First-principles data

crystal, symmetry, case, functional, remark, result
sphalerite (zinc sulfide), -, "Ag substitutional on Zn (Ag_Zn), 1 in 27", DFT-r2SCAN, doubtful, total spin moment per cell 0.250 μ_B; highest spin magnetic moment among all atomic sites 0.045 μ_B
M-yttrium tantalate, "C2/c, No. 15", "Li substitutional on Ta (Li_Ta), 1 in 8", DFT-r2SCAN, -, total spin moment per cell 4 μ_B; highest spin magnetic moment among all atomic sites 0.784 μ_B
LaHI₂, -, "neutral La monovacancy (V_La) in a sheet, 64-atom cell", r²SCAN+D3(BJ)-ATM, -, total spin moment per cell 3 μ_B; highest spin magnetic moment among all atomic sites 0.623 μ_B
BaAl2O4, P6322, "H substituting for O (5-fold site), 1 in 24", DFT-PBEsol, -, total spin moment per cell 0.926 μ_B; highest spin magnetic moment among all atomic sites 0.024 μ_B
RuCo2Ni3Al6, Pmm2, "neutral Ni vacancy (next to 8 Al, 5 Ni and 1 Ru), 24-atom cell", vdW-DF2, doubtful, total spin moment per cell 0.752 μ_B; highest spin magnetic moment among all atomic sites 0.286 μ_B
BeLa3CrS7, P63, "neutral O interstitial, 24-atom cell", TM, not the ground state, total spin moment per cell 6 μ_B; highest spin magnetic moment among all atomic sites 2.839 μ_B
Cs2MoF5, P4/mmm, "neutral F vacancy (5-fold site), 32-atom cell", DFT-PBEsol, -, total spin moment per cell 1 μ_B; highest spin magnetic moment among all atomic sites 2.741 μ_B
HfTiMoCo, F-43m, "Fe substituting for Co, 1 in 8", DFT-r2SCAN, doubtful, total spin moment per cell 3.232 μ_B
monoclinic MnCd₂SbO₆, "C2/m, No. 12", "Hg substitutional on Cd (Hg_Cd), 1 in 8", AM05, not the ground state, total spin moment per cell 16 μ_B; highest spin magnetic moment among all atomic sites 3.609 μ_B
K2YSbS4, P2/m, "neutral Cu interstitial, 32-atom cell", DFT-r2SCAN, -, total spin moment per cell 1 μ_B; highest spin magnetic moment among all atomic sites 0.204 μ_B
cubic potassium hexachloromanganate(II), "Im-3m, No. 229", "Br substitutional on Cl (Br_Cl), 1 in 18", DFT-PBEsol, -, total spin moment per cell 15 μ_B; highest spin magnetic moment among all atomic sites 4.443 μ_B
monoclinic Al₂Ga₄PAs₅, "Pm, No. 6", "neutral Ga monovacancy (V_Ga) (site 2 of 4), 24-atom cell", DFT-r2SCAN, doubtful, total spin moment per cell 0.185 μ_B; highest spin magnetic moment among all atomic sites 0.041 μ_B